Relaxed structures from a DFT study of XeF2 adsorbed on hydroxylated β-Ga2O3(010), with 5.8 terminal OH and 5.8 bridging OH per nm²

They can include metastable forms and reference structures, such as a clean host or a free molecule. Learned potentials proposed many of the starting structures, and made any amorphous part.

A slab (F2Ga48H32O88Xe), relaxed in r2SCAN+rVV10 with the first 64 atoms held:
171
Lattice="11.595 0 0 -2.9132 11.8541 0 0 0 33" pbc="T T F"
H 0.086 2.013 5
H 5.877 2.017 5.003
H 3.481 5.823 5.08
H 9.279 5.826 5.08
H 0.776 6.104 5.14
H 6.575 6.106 5.142
H 3.143 9.469 5.338
H 8.938 9.467 5.337
O 2.661 6.245 5.365
O 8.458 6.245 5.366
O -0.102 5.953 5.536
O 5.697 5.956 5.538
O 2.764 10.25 5.752
O 8.56 10.249 5.751
O -0.211 1.915 5.909
O 5.583 1.913 5.912
H -0.789 7.461 6.334
H 5.008 7.463 6.335
H 4.661 0.448 6.402
H 10.461 0.448 6.402
H -1.98 11.414 6.382
H 3.818 11.414 6.382
H 4.384 3.201 6.571
H 10.173 3.206 6.567
Ga 0.117 4.928 7.009
Ga 5.914 4.929 7.009
Ga 2.827 6.977 6.999
Ga 8.624 6.977 7
O 1.466 0.061 7.066
O 7.263 0.061 7.067
O -1.32 7.886 7.054
O 4.476 7.888 7.054
O 1.3 11.826 7.138
O 7.098 11.827 7.137
O 1.547 3.789 7.156
O 7.344 3.789 7.156
O 4.306 3.982 7.152
O 10.102 3.982 7.155
O 1.374 8.075 7.207
O 7.172 8.075 7.207
Ga 1.709 9.922 7.244
Ga 7.506 9.922 7.244
Ga 1.116 1.959 7.26
Ga 6.912 1.959 7.261
Ga 2.921 4.041 8.534
Ga 8.717 4.042 8.535
Ga 4.236 1.048 8.644
Ga 10.034 1.049 8.644
O 2.686 2.036 8.598
O 8.483 2.036 8.598
O 0.06 5.902 8.586
O 5.857 5.903 8.587
O 2.857 5.961 8.554
O 8.654 5.961 8.554
Ga -0.029 7.827 8.558
Ga 5.768 7.827 8.558
O 0.17 9.835 8.603
O 5.967 9.835 8.604
Ga -1.381 10.825 8.586
Ga 4.416 10.825 8.587
O 2.834 9.941 8.747
O 8.632 9.941 8.747
O 0.025 1.931 8.768
O 5.823 1.93 8.769
O -1.293 7.881 10.04
O 4.508 7.882 10.04
O 1.545 3.847 10.134
O 7.336 3.854 10.134
O 4.15 3.982 10.056
O 9.946 3.984 10.051
Ga -0.031 4.837 10.071
Ga 5.758 4.85 10.085
Ga 2.9 7.004 10.066
Ga 8.695 7.006 10.068
O 1.328 8.009 10.136
O 7.127 8.015 10.14
O 4.281 0.043 10.184
O 10.07 0.052 10.191
Ga 1.33 1.874 10.218
Ga 7.125 1.877 10.217
Ga 1.545 9.986 10.208
Ga 7.346 9.995 10.213
O -1.401 11.815 10.154
O 4.39 11.82 10.152
O 2.782 2.051 11.646
Ga 2.997 4.043 11.589
Ga 8.775 4.057 11.563
O 0.042 5.891 11.58
O 5.838 5.9 11.598
O 2.817 5.962 11.58
O 8.608 5.973 11.591
Ga -0.128 7.808 11.565
Ga 5.674 7.818 11.569
O 0.092 9.796 11.64
O 5.893 9.808 11.646
Ga 4.355 1.057 11.725
Ga 10.153 1.072 11.733
O 0.178 1.923 11.747
O 5.961 1.937 11.748
O 8.57 2.067 11.652
O 2.708 9.925 11.739
O 8.501 9.945 11.748
Ga -1.477 10.806 11.704
Ga 4.317 10.803 11.693
O 4.265 4.005 13.05
O 10.065 4.008 13.014
O -1.419 7.862 13.02
O 4.378 7.879 13.009
Ga 0.079 4.855 13.09
Ga 5.844 4.895 13.138
Ga 2.803 6.969 13.11
Ga 8.585 6.986 13.124
O 4.301 0.018 13.242
Ga 1.456 1.885 13.239
Ga 7.218 1.906 13.228
O 1.645 3.9 13.162
O 7.418 3.922 13.175
O 1.236 7.942 13.157
O 7.028 7.965 13.166
Ga 1.44 9.947 13.22
Ga 7.235 9.977 13.234
O 4.381 11.828 13.229
O 10.084 0.054 13.267
O -1.414 11.816 13.253
Ga 8.963 4.013 14.518
Ga -0.294 7.841 14.522
Ga 5.48 7.855 14.533
O 0.067 1.992 14.631
O 2.853 2.131 14.585
O 8.584 2.161 14.611
Ga 3.148 4.011 14.606
O 0.059 5.923 14.608
O 0.051 9.693 14.582
O 5.837 9.712 14.611
O 2.843 5.947 14.652
O 8.623 5.931 14.663
O 5.871 5.969 14.655
O 8.54 9.893 14.733
Ga 4.267 1.014 14.804
Ga 10.043 1.077 14.82
O 5.912 1.948 14.76
O 2.748 9.886 14.758
Ga -1.399 10.797 14.799
Ga 4.39 10.816 14.774
H -0.463 5.449 15.301
H 3.403 6.467 15.308
H 0.28 2.587 15.365
H 5.347 5.462 15.35
H 9.151 6.412 15.353
H 2.192 10.33 15.446
H 6.486 1.548 15.451
H 8.01 10.285 15.463
O 10.16 4.102 15.96
O 4.383 4.285 15.989
O 4.354 7.598 15.998
H 4.939 3.515 16.138
F 1.584 3.944 16.124
O -1.279 7.526 16.064
H 3.821 8.377 16.189
O 10.232 0.043 16.291
O 1.522 11.82 16.276
O 4.393 11.845 16.277
O -1.239 11.514 16.441
H -1.603 8.317 16.505
H 0.847 0.053 16.746
H 0.635 11.682 16.659
H 6.455 11.778 16.714
H 9.74 4.282 16.806
H 3.562 11.724 16.76
Xe 1.575 5.398 17.604
F 1.529 6.74 19.039

A slab (F2Ga48H32O88Xe), relaxed in r2SCAN+rVV10 with the first 64 atoms held:
171
Lattice="11.595 0 0 -2.9132 11.8541 0 0 0 33" pbc="T T F"
H 0.086 2.013 5
H 5.877 2.017 5.003
H 3.481 5.823 5.08
H 9.279 5.826 5.08
H 0.776 6.104 5.14
H 6.575 6.106 5.142
H 3.143 9.469 5.338
H 8.938 9.467 5.337
O 2.661 6.245 5.365
O 8.458 6.245 5.366
O -0.102 5.953 5.536
O 5.697 5.956 5.538
O 2.764 10.25 5.752
O 8.56 10.249 5.751
O -0.211 1.915 5.909
O 5.583 1.913 5.912
H -0.789 7.461 6.334
H 5.008 7.463 6.335
H 4.661 0.448 6.402
H 10.461 0.448 6.402
H -1.98 11.414 6.382
H 3.818 11.414 6.382
H 4.384 3.201 6.571
H 10.173 3.206 6.567
Ga 0.117 4.928 7.009
Ga 5.914 4.929 7.009
Ga 2.827 6.977 6.999
Ga 8.624 6.977 7
O 1.466 0.061 7.066
O 7.263 0.061 7.067
O -1.32 7.886 7.054
O 4.476 7.888 7.054
O 1.3 11.826 7.138
O 7.098 11.827 7.137
O 1.547 3.789 7.156
O 7.344 3.789 7.156
O 4.306 3.982 7.152
O 10.102 3.982 7.155
O 1.374 8.075 7.207
O 7.172 8.075 7.207
Ga 1.709 9.922 7.244
Ga 7.506 9.922 7.244
Ga 1.116 1.959 7.26
Ga 6.912 1.959 7.261
Ga 2.921 4.041 8.534
Ga 8.717 4.042 8.535
Ga 4.236 1.048 8.644
Ga 10.034 1.049 8.644
O 2.686 2.036 8.598
O 8.483 2.036 8.598
O 0.06 5.902 8.586
O 5.857 5.903 8.587
O 2.857 5.961 8.554
O 8.654 5.961 8.554
Ga -0.029 7.827 8.558
Ga 5.768 7.827 8.558
O 0.17 9.835 8.603
O 5.967 9.835 8.604
Ga -1.381 10.825 8.586
Ga 4.416 10.825 8.587
O 2.834 9.941 8.747
O 8.632 9.941 8.747
O 0.025 1.931 8.768
O 5.823 1.93 8.769
O 9.946 3.979 10.049
O -1.295 7.88 10.039
O 4.505 7.879 10.04
O 1.542 3.848 10.138
O 7.337 3.848 10.133
O 4.146 3.977 10.058
Ga -0.034 4.836 10.067
Ga 5.758 4.837 10.07
Ga 2.897 7.001 10.073
Ga 8.695 7.001 10.074
O 1.329 8.013 10.137
O 7.127 8.012 10.139
O 4.277 0.048 10.187
O 10.072 0.05 10.189
Ga 1.33 1.873 10.22
Ga 7.126 1.87 10.222
Ga 1.548 9.991 10.21
Ga 7.346 9.994 10.209
O -1.4 11.817 10.155
O 4.394 11.815 10.157
Ga 2.988 4.043 11.589
Ga 8.777 4.043 11.561
O 0.044 5.902 11.567
O 5.835 5.892 11.576
O 2.814 5.963 11.593
O 8.609 5.96 11.594
Ga -0.128 7.819 11.563
Ga 5.675 7.812 11.563
O 0.089 9.801 11.644
O 5.891 9.803 11.643
Ga 4.353 1.067 11.727
Ga 10.15 1.065 11.735
O 0.173 1.92 11.744
O 5.967 1.93 11.747
O 2.774 2.056 11.66
O 8.572 2.06 11.661
O 2.71 9.933 11.739
O 8.507 9.943 11.739
Ga -1.477 10.816 11.709
Ga 4.319 10.809 11.709
O 10.081 4.009 13.004
O -1.412 7.848 13.022
O 4.391 7.869 13.016
O 4.252 4.007 13.055
Ga 0.078 4.889 13.082
Ga 5.846 4.875 13.096
Ga 2.81 6.973 13.128
Ga 8.597 6.96 13.138
O 7.043 7.945 13.149
O 4.273 0.02 13.238
O 1.629 3.907 13.177
O 7.421 3.907 13.179
O 1.246 7.95 13.153
Ga 1.447 9.953 13.223
Ga 7.235 9.957 13.214
O 10.068 0.031 13.259
Ga 1.419 1.897 13.255
Ga 7.207 1.893 13.262
O -1.441 11.823 13.268
O 4.362 11.824 13.26
Ga 8.987 3.998 14.51
Ga -0.287 7.848 14.526
Ga 5.51 7.849 14.526
O 0.02 1.992 14.642
O 2.795 2.133 14.621
O 8.584 2.158 14.631
Ga 3.137 4.013 14.603
O 0.115 5.956 14.596
O 5.919 5.96 14.599
O 0.05 9.698 14.586
O 5.852 9.698 14.586
O 5.835 1.942 14.668
O 2.891 5.939 14.667
O 8.659 5.898 14.681
O 2.747 9.889 14.736
O 8.539 9.851 14.713
Ga 4.223 1.009 14.799
Ga 10.017 1.027 14.822
Ga -1.414 10.778 14.794
Ga 4.399 10.796 14.803
H -0.1 2.821 15.143
H 5.738 2.741 15.222
H -0.293 5.475 15.349
H 5.457 5.456 15.312
H 3.4 6.45 15.358
H 9.202 6.394 15.359
H 7.999 10.231 15.44
H 2.212 10.288 15.46
O 4.587 4.028 15.851
O 10.293 4.033 15.88
O -1.32 7.517 16.033
O 4.489 7.535 16.045
F 1.741 4.077 16.23
O 10.26 0.02 16.307
O 1.48 11.846 16.287
O 4.583 11.521 16.439
H -1.681 8.298 16.462
H 4.127 8.322 16.462
O -1.358 11.475 16.458
H 6.701 0.135 16.717
H 0.613 11.63 16.665
H 6.469 11.696 16.692
H 9.962 4.036 16.782
H 4.352 4.223 16.762
H -2.266 11.629 16.763
Xe 1.61 2.52 17.617
F 1.451 1.159 19.017

A slab (F2Ga48H32O88Xe), relaxed in r2SCAN+rVV10 with the first 64 atoms held:
171
Lattice="11.595 0 0 -2.9132 11.8541 0 0 0 33" pbc="T T F"
H 0.086 2.013 5
H 5.877 2.017 5.003
H 3.481 5.823 5.08
H 9.279 5.826 5.08
H 0.776 6.104 5.14
H 6.575 6.106 5.142
H 3.143 9.469 5.338
H 8.938 9.467 5.337
O 2.661 6.245 5.365
O 8.458 6.245 5.366
O -0.102 5.953 5.536
O 5.697 5.956 5.538
O 2.764 10.25 5.752
O 8.56 10.249 5.751
O -0.211 1.915 5.909
O 5.583 1.913 5.912
H -0.789 7.461 6.334
H 5.008 7.463 6.335
H 4.661 0.448 6.402
H 10.461 0.448 6.402
H -1.98 11.414 6.382
H 3.818 11.414 6.382
H 4.384 3.201 6.571
H 10.173 3.206 6.567
Ga 0.117 4.928 7.009
Ga 5.914 4.929 7.009
Ga 2.827 6.977 6.999
Ga 8.624 6.977 7
O 1.466 0.061 7.066
O 7.263 0.061 7.067
O -1.32 7.886 7.054
O 4.476 7.888 7.054
O 1.3 11.826 7.138
O 7.098 11.827 7.137
O 1.547 3.789 7.156
O 7.344 3.789 7.156
O 4.306 3.982 7.152
O 10.102 3.982 7.155
O 1.374 8.075 7.207
O 7.172 8.075 7.207
Ga 1.709 9.922 7.244
Ga 7.506 9.922 7.244
Ga 1.116 1.959 7.26
Ga 6.912 1.959 7.261
Ga 2.921 4.041 8.534
Ga 8.717 4.042 8.535
Ga 4.236 1.048 8.644
Ga 10.034 1.049 8.644
O 2.686 2.036 8.598
O 8.483 2.036 8.598
O 0.06 5.902 8.586
O 5.857 5.903 8.587
O 2.857 5.961 8.554
O 8.654 5.961 8.554
Ga -0.029 7.827 8.558
Ga 5.768 7.827 8.558
O 0.17 9.835 8.603
O 5.967 9.835 8.604
Ga -1.381 10.825 8.586
Ga 4.416 10.825 8.587
O 2.834 9.941 8.747
O 8.632 9.941 8.747
O 0.025 1.931 8.768
O 5.823 1.93 8.769
O 4.151 3.98 10.047
O 9.95 3.977 10.046
O -1.292 7.881 10.037
O 4.506 7.879 10.047
O 1.542 3.849 10.133
O 7.339 3.847 10.13
Ga -0.035 4.838 10.069
Ga 5.763 4.839 10.069
Ga 2.9 7.002 10.074
Ga 8.693 7.007 10.069
O 1.332 8.014 10.139
O 7.126 8.014 10.142
O 4.276 0.048 10.189
O 10.071 0.047 10.186
Ga 1.33 1.869 10.218
Ga 7.126 1.868 10.219
Ga 1.551 9.992 10.214
Ga 7.345 9.99 10.213
O -1.401 11.813 10.157
O 4.393 11.813 10.159
Ga 2.983 4.046 11.559
Ga 8.781 4.042 11.556
O 0.051 5.904 11.57
O 5.848 5.901 11.57
O 2.818 5.965 11.596
O 8.613 5.957 11.583
Ga -0.123 7.819 11.56
Ga 5.665 7.819 11.584
O 0.091 9.8 11.649
O 5.887 9.8 11.646
Ga 4.35 1.066 11.731
Ga 10.149 1.065 11.728
O 0.17 1.924 11.737
O 5.965 1.929 11.739
O 2.774 2.063 11.658
O 8.572 2.061 11.657
O 8.502 9.941 11.747
Ga -1.48 10.812 11.713
Ga 4.319 10.812 11.715
O 2.708 9.935 11.751
O 4.286 4.004 13.003
O 10.093 4.008 12.997
O -1.417 7.839 13.007
Ga 0.08 4.904 13.094
Ga 5.873 4.891 13.086
Ga 2.815 6.965 13.144
Ga 8.592 6.955 13.125
O 4.409 7.831 13.057
O 10.058 0.034 13.248
O 1.627 3.911 13.169
O 7.431 3.909 13.164
O 1.247 7.943 13.169
O 7.042 7.94 13.167
Ga 1.441 9.956 13.236
Ga 7.232 9.96 13.229
O 4.263 0.032 13.252
Ga 1.402 1.899 13.253
Ga 7.202 1.899 13.252
O -1.435 11.833 13.259
O 4.349 11.835 13.259
Ga 3.192 3.995 14.509
Ga 9.005 3.986 14.503
Ga -0.313 7.854 14.522
O 0.012 1.968 14.637
O 5.81 1.974 14.639
O 2.772 2.166 14.633
O 8.573 2.162 14.633
O 5.871 5.912 14.635
O 0.092 5.957 14.629
Ga 5.552 7.85 14.593
O 0.032 9.696 14.583
O 5.822 9.715 14.559
O 2.837 5.879 14.673
O 8.65 5.875 14.659
O 8.543 9.905 14.732
Ga 4.202 1.029 14.814
Ga 10.001 1.016 14.816
O 2.728 9.9 14.759
Ga -1.404 10.817 14.81
Ga 4.382 10.809 14.806
H 5.76 2.747 15.229
H -0.057 2.757 15.205
H 5.351 5.412 15.312
H 3.376 6.402 15.349
H 9.21 6.4 15.315
H -0.362 5.472 15.357
H 2.193 10.34 15.464
H 8.003 10.287 15.462
O 4.498 4.047 15.891
O 10.308 4.053 15.879
O 4.347 7.524 16.002
O -1.442 7.551 15.98
F 7.129 7.9 16.177
H -1.997 8.319 16.159
O 4.427 0 16.281
O 10.226 0.008 16.295
H 3.841 8.3 16.262
O 4.553 11.548 16.436
O -1.244 11.559 16.437
H 0.841 0.112 16.72
H 6.643 0.104 16.728
H 0.639 11.701 16.682
H 6.435 11.701 16.685
H 10.021 3.855 16.774
H 4.172 3.958 16.791
Xe 7.052 6.495 17.665
F 7.026 5.146 19.112

A slab (F2Ga48H32O88Xe), relaxed in r2SCAN+rVV10 with the first 64 atoms held:
171
Lattice="11.595 0 0 -2.9132 11.8541 0 0 0 33" pbc="T T F"
H 0.086 2.013 5
H 5.877 2.017 5.003
H 3.481 5.823 5.08
H 9.279 5.826 5.08
H 0.776 6.104 5.14
H 6.575 6.106 5.142
H 3.143 9.469 5.338
H 8.938 9.467 5.337
O 2.661 6.245 5.365
O 8.458 6.245 5.366
O -0.102 5.953 5.536
O 5.697 5.956 5.538
O 2.764 10.25 5.752
O 8.56 10.249 5.751
O -0.211 1.915 5.909
O 5.583 1.913 5.912
H -0.789 7.461 6.334
H 5.008 7.463 6.335
H 4.661 0.448 6.402
H 10.461 0.448 6.402
H -1.98 11.414 6.382
H 3.818 11.414 6.382
H 4.384 3.201 6.571
H 10.173 3.206 6.567
Ga 0.117 4.928 7.009
Ga 5.914 4.929 7.009
Ga 2.827 6.977 6.999
Ga 8.624 6.977 7
O 1.466 0.061 7.066
O 7.263 0.061 7.067
O -1.32 7.886 7.054
O 4.476 7.888 7.054
O 1.3 11.826 7.138
O 7.098 11.827 7.137
O 1.547 3.789 7.156
O 7.344 3.789 7.156
O 4.306 3.982 7.152
O 10.102 3.982 7.155
O 1.374 8.075 7.207
O 7.172 8.075 7.207
Ga 1.709 9.922 7.244
Ga 7.506 9.922 7.244
Ga 1.116 1.959 7.26
Ga 6.912 1.959 7.261
Ga 2.921 4.041 8.534
Ga 8.717 4.042 8.535
Ga 4.236 1.048 8.644
Ga 10.034 1.049 8.644
O 2.686 2.036 8.598
O 8.483 2.036 8.598
O 0.06 5.902 8.586
O 5.857 5.903 8.587
O 2.857 5.961 8.554
O 8.654 5.961 8.554
Ga -0.029 7.827 8.558
Ga 5.768 7.827 8.558
O 0.17 9.835 8.603
O 5.967 9.835 8.604
Ga -1.381 10.825 8.586
Ga 4.416 10.825 8.587
O 2.834 9.941 8.747
O 8.632 9.941 8.747
O 0.025 1.931 8.768
O 5.823 1.93 8.769
O 4.149 3.98 10.047
O -1.291 7.877 10.041
O 4.503 7.881 10.041
O 7.34 3.849 10.136
O 1.542 3.85 10.136
O 9.945 3.983 10.059
Ga -0.037 4.841 10.075
Ga 5.763 4.838 10.069
Ga 2.898 7 10.074
Ga 8.695 7.001 10.071
O 1.329 8.009 10.138
O 7.128 8.012 10.138
O 4.276 0.048 10.188
O 10.076 0.047 10.186
Ga 1.327 1.872 10.223
Ga 7.13 1.876 10.217
Ga 1.546 9.99 10.208
Ga 7.35 9.99 10.213
O -1.403 11.816 10.157
O 4.396 11.819 10.151
O 8.577 2.058 11.649
Ga 2.982 4.044 11.565
Ga 8.79 4.048 11.59
O 0.043 5.89 11.586
O 5.842 5.901 11.57
O 2.817 5.963 11.598
O 8.61 5.967 11.592
Ga -0.123 7.811 11.565
Ga 5.671 7.815 11.564
O 0.093 9.802 11.643
O 5.894 9.794 11.643
Ga 4.35 1.067 11.728
Ga 10.157 1.068 11.726
O 0.174 1.934 11.749
O 5.966 1.931 11.748
O 2.773 2.059 11.657
O 2.71 9.933 11.734
O 8.511 9.934 11.745
Ga -1.476 10.813 11.712
Ga 4.323 10.801 11.691
O 4.287 3.987 12.994
O -1.408 7.863 13.018
O 4.385 7.865 13.025
O 10.049 4.02 13.06
Ga 0.056 4.875 13.111
Ga 5.874 4.872 13.082
Ga 2.804 6.97 13.136
Ga 8.605 6.969 13.129
O 4.283 0.03 13.248
O 10.081 0.026 13.239
Ga 7.229 1.895 13.226
O 1.632 3.909 13.195
O 7.434 3.905 13.166
O 1.245 7.948 13.151
O 7.044 7.952 13.171
Ga 1.443 9.955 13.215
Ga 7.246 9.96 13.231
O 4.377 11.819 13.23
Ga 1.428 1.901 13.267
O -1.425 11.83 13.262
Ga 3.219 4.005 14.534
Ga 5.515 7.847 14.524
Ga -0.287 7.853 14.526
O 8.592 2.132 14.601
O 2.84 2.158 14.621
Ga 8.923 4.003 14.607
O 5.872 5.934 14.594
O 0.113 5.965 14.615
O 0.054 9.699 14.582
O 5.841 9.709 14.595
O 0.058 1.951 14.669
O 5.899 1.953 14.742
O 2.854 5.914 14.675
O 8.675 5.941 14.68
O 2.75 9.863 14.726
O 8.542 9.901 14.746
Ga 4.254 1.014 14.818
Ga 10.032 1.025 14.796
Ga -1.395 10.802 14.804
Ga 4.384 10.799 14.772
H -0.077 2.777 15.182
H 5.32 5.424 15.263
H 9.237 6.456 15.335
H -0.327 5.475 15.35
H 3.37 6.379 15.382
H 2.202 10.261 15.441
H 6.477 1.622 15.459
H 8.007 10.317 15.464
O 10.377 4.032 15.841
H 5.007 3.483 15.994
O 4.411 4.241 15.952
O -1.339 7.548 16.034
O 4.574 7.53 16.088
F 7.525 4.043 16.295
O 1.535 11.83 16.29
O 4.393 11.776 16.303
O 7.287 11.848 16.273
H -1.721 8.342 16.419
O -1.207 11.52 16.442
H 4.261 8.312 16.551
H 0.926 0.16 16.719
H 0.649 11.688 16.674
H 3.527 11.717 16.735
H 6.418 11.72 16.682
H 10.142 3.864 16.757
Xe 7.098 5.654 17.556
F 6.734 7.125 18.804

A slab (F2Ga48H32O88Xe), relaxed in r2SCAN+rVV10 with the first 64 atoms held:
171
Lattice="11.595 0 0 -2.9132 11.8541 0 0 0 33" pbc="T T F"
H 0.086 2.013 5
H 5.877 2.017 5.003
H 3.481 5.823 5.08
H 9.279 5.826 5.08
H 0.776 6.104 5.14
H 6.575 6.106 5.142
H 3.143 9.469 5.338
H 8.938 9.467 5.337
O 2.661 6.245 5.365
O 8.458 6.245 5.366
O -0.102 5.953 5.536
O 5.697 5.956 5.538
O 2.764 10.25 5.752
O 8.56 10.249 5.751
O -0.211 1.915 5.909
O 5.583 1.913 5.912
H -0.789 7.461 6.334
H 5.008 7.463 6.335
H 4.661 0.448 6.402
H 10.461 0.448 6.402
H -1.98 11.414 6.382
H 3.818 11.414 6.382
H 4.384 3.201 6.571
H 10.173 3.206 6.567
Ga 0.117 4.928 7.009
Ga 5.914 4.929 7.009
Ga 2.827 6.977 6.999
Ga 8.624 6.977 7
O 1.466 0.061 7.066
O 7.263 0.061 7.067
O -1.32 7.886 7.054
O 4.476 7.888 7.054
O 1.3 11.826 7.138
O 7.098 11.827 7.137
O 1.547 3.789 7.156
O 7.344 3.789 7.156
O 4.306 3.982 7.152
O 10.102 3.982 7.155
O 1.374 8.075 7.207
O 7.172 8.075 7.207
Ga 1.709 9.922 7.244
Ga 7.506 9.922 7.244
Ga 1.116 1.959 7.26
Ga 6.912 1.959 7.261
Ga 2.921 4.041 8.534
Ga 8.717 4.042 8.535
Ga 4.236 1.048 8.644
Ga 10.034 1.049 8.644
O 2.686 2.036 8.598
O 8.483 2.036 8.598
O 0.06 5.902 8.586
O 5.857 5.903 8.587
O 2.857 5.961 8.554
O 8.654 5.961 8.554
Ga -0.029 7.827 8.558
Ga 5.768 7.827 8.558
O 0.17 9.835 8.603
O 5.967 9.835 8.604
Ga -1.381 10.825 8.586
Ga 4.416 10.825 8.587
O 2.834 9.941 8.747
O 8.632 9.941 8.747
O 0.025 1.931 8.768
O 5.823 1.93 8.769
O 1.542 3.852 10.112
O 7.331 3.857 10.129
O 4.14 3.989 10.072
O 9.93 3.993 10.062
Ga -0.038 4.831 10.069
Ga 5.754 4.847 10.084
Ga 2.903 7.013 10.063
Ga 8.705 6.998 10.082
O -1.279 7.867 10.068
O 4.524 7.873 10.051
O 1.331 8.006 10.117
O 7.137 8.009 10.136
O -1.402 11.82 10.143
O 4.271 0.042 10.181
O 10.071 0.05 10.189
Ga 1.34 1.88 10.207
Ga 7.124 1.874 10.222
Ga 1.539 9.981 10.2
Ga 7.344 9.993 10.214
O 4.4 11.817 10.156
O 2.78 2.049 11.619
O 8.549 2.061 11.637
Ga 2.96 4.05 11.612
Ga 8.736 4.053 11.586
O 0.051 5.877 11.579
O 5.859 5.886 11.602
O 2.819 5.976 11.578
O 8.604 5.984 11.617
Ga -0.095 7.801 11.618
Ga 5.721 7.816 11.581
O 0.09 9.798 11.614
O 5.908 9.813 11.63
Ga 4.345 1.055 11.73
Ga 10.132 1.083 11.73
O 0.16 1.929 11.715
O 5.947 1.936 11.736
O 2.716 9.934 11.708
O 8.52 9.928 11.742
Ga -1.468 10.803 11.685
Ga 4.328 10.803 11.712
O 10.029 3.993 13.012
O 4.448 7.858 13.016
O 1.6 3.882 13.082
O 4.188 4.062 13.102
Ga 0.042 4.842 13.099
Ga 2.839 7.009 13.107
O -1.309 7.769 13.124
O 1.273 7.954 13.07
Ga 1.417 1.905 13.219
O 7.386 3.913 13.17
Ga 5.813 4.883 13.152
Ga 8.645 6.978 13.186
O 7.086 7.967 13.167
Ga 1.441 9.927 13.209
Ga 7.256 9.993 13.235
O -1.425 11.831 13.218
O 1.37 11.851 13.241
O 10.099 0.074 13.259
Ga 7.187 1.897 13.263
O 4.319 11.816 13.262
O 2.832 2.102 14.507
O -0.002 9.705 14.499
O 5.864 9.755 14.53
O 0.059 2.02 14.621
O 5.812 1.985 14.629
O 8.574 2.136 14.561
Ga 8.964 3.998 14.576
O 0.035 5.832 14.641
O 2.923 5.983 14.626
O 5.87 5.98 14.639
Ga 5.542 7.886 14.559
O 2.818 9.756 14.574
Ga 3.031 4.014 14.718
O 8.634 5.889 14.689
Ga 4.246 0.997 14.826
Ga 10.039 1.096 14.842
Ga -0.108 7.793 14.754
O 8.533 9.933 14.758
Ga -1.413 10.817 14.787
Ga 4.37 10.777 14.814
H 5.672 2.783 15.19
H 0.326 2.624 15.34
H 0.588 5.364 15.307
H 2.469 9.234 15.327
H 5.366 5.514 15.352
H 9.182 6.429 15.366
H 2.514 6.481 15.365
H 7.992 10.393 15.453
F 1.432 7.814 15.82
O 4.553 4.002 15.851
F 1.554 4.075 15.869
O -1.504 7.516 15.982
O 9.914 3.771 16.128
O 4.721 7.816 16.197
H -1.966 8.297 16.299
O 7.338 11.851 16.259
O 4.455 0.108 16.366
O -1.223 11.633 16.375
O 4.505 11.475 16.457
H 10.217 4.578 16.558
H 0.853 0.126 16.709
H 4.884 8.595 16.74
H 6.479 11.728 16.698
H 4.336 3.998 16.788
H 0.665 11.793 16.754
H 3.644 11.794 16.769
Xe 0.43 5.905 18.662
